BaSr3Sn4O12 [P4/mmm] was studied in rigid-ion Morse (force field), where its elastic stiffness coefficient c44 equals 89.96 GPa, its Voigt-Reuss-Hill Poisson ratio ν_VRH equals 0.251, its speed of sound (longitudinal, polycrystalline) equals 6.533 km/s, its polycrystalline shear wave velocity equals 3.766 km/s and its Debye temperature ΘD from the average sound velocity equals 521.4 K. Within MACE-MPA-0 (machine-learned potential), VAu [#123] is found to have an elastic stiffness coefficient c44 of 99.67 GPa, a Voigt-Reuss-Hill Poisson ratio ν_VRH of 0.315, a speed of sound (longitudinal, polycrystalline) of 4.370 km/s, a polycrystalline shear wave velocity of 2.272 km/s and a Debye temperature ΘD from the average sound velocity of 301.7 K. Within GGA-PBEsol, NaKPdH2 [#107] is found to have an elastic stiffness coefficient c44 of 8.11 GPa, a Voigt-Reuss-Hill Poisson ratio ν_VRH of 0.264, a speed of sound (longitudinal, polycrystalline) of 3.234 km/s, a polycrystalline shear wave velocity of 1.831 km/s and a Debye temperature ΘD from the average sound velocity of 233.3 K. Within GGA-PBEsol, ZnHg3S2Te2 [#160] is found to have an elastic stiffness coefficient c44 of 14.23 GPa, a Voigt-Reuss-Hill Poisson ratio ν_VRH of 0.354, a speed of sound (longitudinal, polycrystalline) of 3.167 km/s, a polycrystalline shear wave velocity of 1.504 km/s and a Debye temperature ΘD from the average sound velocity of 165.6 K.